First-principles data

- Hf₃S₂Te₄ in P3m1, substitutional I impurity at the Te site (site 1 of 4), 1 of 16 replaced: HSE06+D3(BJ) density of states within about 0.4 eV of the Fermi energy 0.189 states/eV per atom
- FeZr₁₀Sb₅ in C2, substitutional Hf impurity at the Zr site (6-fold site), 1 of 20 replaced: HSE06 density of states within about 0.4 eV of the Fermi energy 0.524 states/eV per atom, largest on-site spin moment 3.184 μB
- Sn₄Ga₃MgSr₂ in P4̄m2, neutral antisite Mg on the Sr sublattice, supercell of 30 atoms: HSE06 density of states within about 0.4 eV of the Fermi energy 0.314 states/eV per atom
- Ru₂Sc₃Mg in P4/mmm, substitutional Ni impurity at the Ru site, 1 of 8 replaced: PBEsol density of states within about 0.4 eV of the Fermi energy 0.555 states/eV per atom
- Ti₆CSb₂ in P6̄2m, neutral interstitial N atom, supercell of 27 atoms: r2SCAN density of states within about 0.4 eV of the Fermi energy 0.721 states/eV per atom
- 1T-titanium diselenide: HSEsol density of states within about 0.4 eV of the Fermi energy 0.162 states/eV per atom
- CoIrSc₂ in P4/mmm, neutral interstitial H atom, supercell of 32 atoms: PBEsol density of states within about 0.4 eV of the Fermi energy 0.408 states/eV per atom, spin polarisation near the Fermi level 14.64 %, M_tot per cell 2.349 μB, largest on-site spin moment 0.485 μB
- SnCdPb₂Te₄ in P4mm, neutral Cd vacancy, supercell of 32 atoms: r2SCAN+SOC density of states within about 0.4 eV of the Fermi energy 0.382 states/eV per atom